PBEsol on HSE06 geometries run on MgO (space group Fm-3m), Al on Mg's site next to a vacancy of Mg, charge +1, spin 1, about C2v symmetry, nucleus: Al with 6 O at 1.91 to 2.05 Å, part of the defect, 3.58 Å from the atom with the most spin (remark: the isotropic part lacks core polarization) finished: ²⁷Al isotropic hyperfine coupling constant = -2.00 MHz, ²⁷Al anisotropic hyperfine constant b (A∥ = a + 2b) = 0.14 MHz
harmonic transition-state theory on r2SCAN+rVV10//rev-vdW-DF2 run on the reaction CCCC(CF2)O* → CCCC(CF)O* + F* on Al/Cu-terminated η2-CuAl(001) (axes b < c < a) (remark: the same calculation in rev-vdW-DF2 missed its lab check on barriers; the surface itself rearranges; the saddle has no imaginary mode on a rigid slab; the saddle is mainly another motion than the bond's breaking) finished: log10 of the reverse rate coefficient in s⁻¹ per surface site at 300 °C, for unit coverages of the reacting species = -2.7
r2SCAN-D4//ωB97X-D3(BJ) run on reactant complex of the gas-phase ligand exchange RhCl3 + Al(N(CH3)2)3 → Rh(N(CH3)2)Cl2 + Al(N(CH3)2)2Cl, 2S+1 = 1 (remark: not checked against measurements; a ground state's spin is unsure) finished: H_rel (298 K, separated reactants as zero) = -150.7 kJ mol⁻¹
r²SCAN run on amorphous In-Ga-Zn oxide (In:Ga:Zn = 1:1:4), O atom (neighbours Ga at 1.85 Å (which has 4 O), Zn at 1.94 Å (4 O), In at 2.13 Å (3 O); 2.68 Å from the defect) at an O vacancy holding one H (charge -1; as H on metal; the missing O was bonded to 1 In and 2 Zn; nearest metals Zn at 1.6 Å, Zn at 1.8 Å, In at 1.8 Å, Zn at 2.8 Å and In at 2.9 Å) (remark: such values missed their lab check; a learned potential made the glass; metals trap two of the electrons, and in HSE06 such forms are almost never as stable as charge +1) finished: ¹⁷O quadrupole coupling C_Q (eQV_zz/h) = 4.69 MHz, asymmetry parameter of the nuclear quadrupole interaction = 0.84
one-shot HSE06 on r2SCAN+rVV10 orbitals and geometries run on freestanding ZrO2 membrane with (111) faces and 6 cation layers, derived from the monoclinic P21/c polymorph, 2 Zr of the outermost cation layer replaced by Y, with 1 O vacancy, per 49 Å² cell, no adsorbates (remark: not checked against measurements) finished: solution energy E_sol with respect to C-type Y2O3 and monoclinic ZrO2 = -0.190 eV per Y
DD-r2SCAN run on β-Si3N4, N vacancy paired with a Hf atom occupying a Si lattice site, 3-fold Si-coordinated N site, mean distance 1.73 Å, total magnetic moment 0 μB for q = -1 and 1 μB for q = -2, metastable configuration for q = -2 finished: total mass-weighted distortion ΔQ (-1/-2) = 1.42 amu^½ Å, maximum ionic displacement between the -1 and -2 charge states = 0.09 Å
DD-r2SCAN run on HfO2 (space group Pca21), La on Hf's site, net spin 1 μB at charge 0 and 0 μB at charge -1 (remark: the same atoms are lower as another defect; from an extrapolated curve; such barriers missed their lab check, and real ones can be far lower) finished: classical e⁻ capture barrier (CCD curve crossing, q_initial = 0) = 2.07 eV, classical hole capture barrier at charge -1 from the configuration coordinate diagram = 0.00 eV, Eb (Marcus), hole capture, q = -1 = 0.01 eV
r²SCAN run on In-Ga-Zn oxide (amorphous, 2:1:1 metal atomic ratio), O atom (bonded to 2 In and 2 Zn; 2.81 Å from the defect) at interstitial H (charge +1; as a hydroxyl; nearest metals Zn at 2.5 Å, In at 2.6 Å, Zn at 2.7 Å, Ga at 2.9 Å and Zn at 2.9 Å) (remark: not checked against measurements; a learned potential made the glass; includes a lasting rearrangement of the glass; without the cell's charged background, about 0.2 eV higher per unit of positive charge; with the core hole its sign may differ) finished: initial-state oxygen 1s core-electron binding energy minus its mean value in the film without defects = 0.04 eV, O 1s BE shift (initial state only, same atom, defective minus pristine) = 0.10 eV
harmonic transition-state theory on optB88-vdW//rev-vdW-DF2 run on Ir(C2H4)(acac)* → Ir(C2H4)* + acac* on Ir(100), acac: acetylacetonate (remark: the same calculation in rev-vdW-DF2 missed its lab check on barriers; the saddle is mainly another motion than the bond's breaking) finished: log₁₀ of the forward rate constant kf (s⁻¹) at 200 °C = 10.2, log₁₀ of the forward rate constant kf (s⁻¹) at 300 °C = 10.7, log₁₀ of the forward rate constant kf (s⁻¹) at 400 °C = 11.0, log10 of the reverse rate coefficient in s⁻¹ per surface site at 300 °C, for unit coverages of the reacting species = 8.8
ωB97M-V//ωB97X-D3(BJ) run on gas-phase protolysis Ni(EtCp)2 + N2H4 → Ni(NH2NH)(EtCp) + EtCpH, EtCpH: 1-ethylcyclopentadiene (remark: this method missed its lab check on activation energies) finished: 298 K activation enthalpy for the singlet channel measured from the separated-reactant asymptote = 130.6 kJ mol⁻¹
rev-vdW-DF2 run on SiH2 adsorbed on Ni-terminated δ-Ni2Si(100) (axes b < a < c) precovered with 2.9 PF3 per nm², 1.05 nm² cell (remark: the layer rearranges into a higher form than its reference, and a lower one may exist) finished: net adsorbate charge (Bader partitioning of the electron density) = 0.24 e, adsorption-induced work function change = -0.08 eV, highest unscaled harmonic adsorbate frequency ω_max = 2100 cm⁻¹
r2SCAN+rVV10 run on α-cristobalite SiO2(101) at a single-silanol coverage of 4.9 groups/nm², etch step (*O)3SiCl + HCl(g) + H2O(g) → (*O)2SiCl2 + *OH + H2O(g) (HCl breaking the Si-O back bond, with H2O as the proton's relay), 1.63 nm² surface cell finished: pre-reaction highest occupied energy level of the slab with respect to vacuum = -8.23 eV, E_LUMO − E_vac of the slab before reaction = -1.58 eV, change in outward dipole moment per cell from the initial surface to the transition state = 0.24 e Å
optB88-vdW//rev-vdW-DF2 run on the reaction chd* → cyclo[CH2CHCHCHCHCH]* + H* on Mo(110) precovered with 2.3 acac per nm², 1.75 nm² cell, acac: acetylacetonate, chd: 1,3-cyclohexadiene (remark: the same calculation in rev-vdW-DF2 missed its lab check on clean surfaces' barriers; the layer has a lower arrangement that the search missed) finished: Ea from the adsorbed reactant = 0.28 eV
HSE06 ΔSCF on r2SCAN geometries run on amorphous InGaZnO4, O atom (neighbours Ga at 1.85 Å (which has 4 O), Ga at 1.98 Å (5 O), In at 2.25 Å (5 O); 2.39 Å from the defect) at an O vacancy (charge +2; the missing O was bonded to 2 Ga and 1 Zn; nearest metals Zn at 2.1 Å, Ga at 2.4 Å, Zn at 2.9 Å, Ga at 2.9 Å and In at 3.1 Å) (remark: not checked against measurements; a learned potential made the glass; without the cell's charged background, about 0.2 eV higher per unit of positive charge) finished: O 1s core-level binding energy shift relative to the O average in the defect-free film = 0.12 eV
LAK on r2SCAN geometries run on In-Ga-Zn oxide (amorphous, 2:1:2 metal atomic ratio), Zn atom (bonded to 4 O; to 5 O without the defect; 3.37 Å from the defect) at an O vacancy (charge +2; the missing O was bonded to 2 In, 1 Ga and 1 Zn; nearest metals Ga at 1.6 Å, Zn at 2.1 Å, In at 2.6 Å, In at 2.8 Å and Zn at 3.4 Å) (remark: such values missed their lab check; a learned potential made the glass) finished: nuclear quadrupole coupling constant C_Q of ⁶⁷Zn = 29.5 MHz
DD-PBE0 on HSE06 geometries run on zinc-blende GaAs (space group F-43m), Sn on Ga's site next to interstitial H, charge +1, spin 1/2, about C3v symmetry, nucleus: As with 4 Ga at 2.45 Å, 6.22 Å from the atom with the most spin, mean of 3 alike (remark: this charge is never the stable one; the isotropic part lacks core polarization) finished: isotropic hyperfine coupling to arsenic-75 = 17.7 MHz, ⁷⁵As dipolar hyperfine coupling A_dip (A∥ = A_iso + 2A_dip) = 7.42 MHz
r²SCAN run on regular O atom near the interface of HfO2 on Si(001), 0.3 Å into the amorphous HfO2 from interface 1, the upper (001) face of Si against HfO2, total charge +1, reaction: H in a bond of the channel → H on the interface's O (remark: one path at one site in one model; more than one step, with one saddle converged; only H's modes are counted; not checked against measurements) finished: ΔZPE of the forward barrier for H = -0.088 eV, zero-point energy of the transition state minus that of the reactant state, with deuterium = -0.062 eV, zero-point energy correction to the reverse barrier for hydrogen = -0.207 eV, zero-point energy correction to the reverse barrier for deuterium = -0.146 eV, zero-point energy correction to the reaction energy, with hydrogen = 0.119 eV, ΔZPE of reaction for D = 0.084 eV
r2SCAN+rVV10 run on ZB ZnS(110) at a coverage of 1 H2S per top-layer Zn (2/3 as H2S*, 1/3 as SH* + H*), band of the S-H stretch of hydrogen-bonded SH2 bonded to Zn (the higher in wavenumber of 2 such; one mode per cell) at the reacting site after the step S-H* + SiMe3(NMe2) → S-SiMe3* + HNMe2, cell area 1.2 nm² (remark: the product may have lower forms) finished: harmonic frequency = 2072 cm⁻¹, harmonic wavenumber after deuteration (H → D) = 1492 cm⁻¹
r²SCAN run on wurtzite GaN (space group P63mc), N vacancy paired with an Al atom occupying a Ga lattice site, spin-polarized, total moment 1 μB at charge state +2 and 0 μB at charge state +1 (remark: one charge is never the lowest (negative U); the pair isn't bound at some charges; one charge would lose its carrier to a band; from an extrapolated curve; such values missed their lab check) finished: reorganization energy in charge state +2, from the optimized geometry of charge state +1 = 0.71 eV, electron–phonon coupling strength (Huang–Rhys factor) in charge state +2, from the geometry of charge state +1 = 27
ωB97M-V/SMD//B3LYP-D4 run on water-induced Si–N bond scission in aqueous SiF3-NHCH3 (a molecular model of SiCN), associative reaction in pure water with 3 more waters included explicitly (remark: this method missed its lab check) finished: Gibbs free energy of the reactant complex relative to the separated reactants at 25 °C = 24.3 kJ mol⁻¹, Gibbs energy change from the separated reactants to the first intermediate (adduct) at 25 °C = 9.9 kJ mol⁻¹, ΔG(IM2) relative to isolated reactants (adduct, T = 25 °C) = 17.1 kJ mol⁻¹, relative Gibbs energy of intermediate 3 (adduct, 25 °C, separated reactants = 0) = -55.7 kJ mol⁻¹, Gibbs free energy of the fourth transition state (Si-N bond cleavage) relative to the separated reactants at 25 °C = -8.6 kJ mol⁻¹, Gibbs free energy change from the separated reactants to the product complex at 25 °C = -94.2 kJ mol⁻¹
r2SCAN+rVV10//rev-vdW-DF2 run on Al(dmap)(CH3)2 adsorbed on Al-terminated NiAl(100), dmap: 1-dimethylamino-2-propoxide (remark: the same calculation in rev-vdW-DF2 missed its lab check; some starts fell apart, so it may be short-lived) finished: adsorption energy ΔE_ads (exothermic negative) = -2.45 eV, formation energy w.r.t. Al(s) + CH4(g) + H2O(g) + NH3(g) + H2(g) = 2.33 eV
PBEsol (partly with r2SCAN force constants) + T-matrix and Boltzmann transport run on wurtzite AlN (space group P63mc), Ag on Al's site, charge +1, 3 unpaired electrons, no free-carrier scattering, 1e20 defects/cm³, averaged over directions (remark: the same calculation in r2SCAN missed its lab check on dopants that give free carriers; leaves out scattering by the defect's spin or reorientation; from a small supercell, whose images affect the defect strongly) finished: lattice thermal conductivity at 300 K with defect scattering from the mass difference only = 136 W/m·K
HSE run on ordered Hf0.5Zr0.5O2 (space group Pc), H interstitial paired with a W atom occupying a Hf lattice site, polar orthorhombic phase, Hf and Zr in alternate (001) planes, charge -2, spin 1/2, about C1 symmetry, nucleus: Zr with 7 O at 2.03 to 2.35 Å, 3.76 Å from the atom with the most spin (remark: not checked against measurements) finished: ⁹¹Zr quadrupole coupling constant CQ = 25.8 MHz, nuclear quadrupole coupling asymmetry η = 0.70
harmonic transition-state theory on optB88-vdW//rev-vdW-DF2 run on reaction AlCpI2* → AlCpI* + I* on Al/Co-terminated CoAl(110) (remark: the same calculation in rev-vdW-DF2 missed its lab check on barriers; an adsorbate's ring lies on the surface, and has nearly left its metal; close to its periodic image, so may depend on the cell's size) finished: log10 of the reverse rate coefficient in s⁻¹ per surface site at 300 °C, for unit coverages of the reacting species = 9.1
BEEF-vdW on rev-vdW-DF2 geometries run on clean Co(0001), ordered monolayer of the alkyne C20H38 (R-C≡CH → RCC* + ½ H2, R = octadecyl) (remark: this kind of calculation missed its lab check) finished: surface density that minimises the energy per adsorbed molecule (3.81, 4.76 and 5.44 compared) = 3.81 molecules/nm²
HSE run on O interstitial adjacent to the As-terminated In0.5Ga0.5As(001)/Al2O3 interface, 2.9 Å into the amorphous Al2O3 from interface 1, the upper As-terminated (001) face of In0.5Ga0.5As against Al2O3, bonded to 3 Al at charge -2 (remark: one site in one model; shallow levels aren't counted; includes a wider rearrangement of the stack; the defect moves or rebonds away from this site) finished: charge state stable throughout the band gap of In0.5Ga0.5As = -2 e
r²SCAN run on PtAl (space group P213), free-standing 1.22 nm thick (100) film, ordered adsorption of 4.2 O atoms per nm² on the upper surface of a film 10 atomic layers thick, both surfaces ending in Al/Pt and cut 0.92 Å above the next Al/Pt layer, current flow at 300 K along the in-plane <100> direction that conducts less (remark: not checked against measurements) finished: ballistic-limit G/W = 3.55 G₀/nm, area-normalized ballistic conductance = 0.226 ×10¹⁵ S/m², ratio of ballistic conductance per cross-sectional area to that of the bulk = 1.12, σ/σ_bulk (same constant τ) = 0.886, ballistic conductance ratio G/G_clean (same crystallographic direction) = 0.724
LAK on r2SCAN geometries run on In-Ga-Zn oxide (amorphous, 1:4:1 metal atomic ratio), O atom (bonded to 1 In, 2 Ga and 1 Zn at 1.92 to 2.28 Å), no defects, quench #7 (remark: such values missed their lab check; a learned potential made the glass; the sign means little, as η is near 1) finished: ¹⁷O quadrupole coupling C_Q (eQV_zz/h) = 2.13 MHz
r2SCAN molecular dynamics run on clean (100) surface of Si0.5Ge0.5 with a p(2×2) arrangement of buckled dimers, one impact of a neutral 5 eV H atom, normal impact, in-plane distance from the aim point 0.80 Å for outermost-layer Ge and 1.81 Å for Ge at depth 1.5 Å, sample at 0 K, depths referenced to the topmost host atom, negative outward (remark: one trajectory, not a mean) finished: projectile depth d(t = 0.3 fs) = -3.06 Å, projectile depth d(t = 2.3 fs) = -2.43 Å, projectile depth d(t = 4.2 fs) = -1.80 Å, projectile depth d(t = 6 fs) = -1.16 Å, projectile depth d(t = 7.7 fs) = -0.66 Å, projectile depth d(t = 8.4 fs) = -0.59 Å
r²SCAN run on interstitial O near the interface of Al2SiO5 on GaN(0001), 1.3 Å into the amorphous Al2SiO5 from interface 2, the N face, (000-1), of GaN against Al2SiO5, bonded to 2 Al + 1 Si at charge +2, bonded to 3 Al at charge -2 (remark: one site in one model; includes a wider rearrangement of the stack; the defect moves or rebonds away from this site; its depth differs with its charge; the same calculation in HSE06 missed its lab check) finished: effective correlation energy U (negative for negative-U behavior), charge state -1 = -1.69 eV
r²SCAN run on amorphous InGaO_x (In/Ga = 2/1), O atom (bonded to 4 In; to 3 In and 1 Ga without the defect; 1.98 Å from the defect) at an O vacancy holding one H (charge +1; as H on metal; the missing O was bonded to 4 In; nearest metals In at 2.0 Å, In at 2.3 Å, In at 2.4 Å, In at 2.5 Å and In at 3.3 Å) (remark: such values missed their lab check; a learned potential made the glass; includes a lasting rearrangement of the glass) finished: ¹⁷O quadrupole coupling C_Q (eQV_zz/h) = 3.08 MHz, asymmetry parameter of the nuclear quadrupole interaction = 0.61
HSE06 on r2SCAN+rVV10 geometries run on freestanding (100)-oriented cubic fluorite CeO2 (Fm-3m) film 6 cation layers thick, HF uptake: 3 per 29 Å² per face (remark: not checked against measurements) finished: surface energy σ (mean of both faces, relative to the crystal and free HF at 0 K) = -1.10 J m⁻², energy referenced to bulk c-fluorite (Fm-3m) and free HF at 0 K = -337.8 meV per cation, adsorption energy per HF relative to the bare film (negative if favorable) = -1.615 eV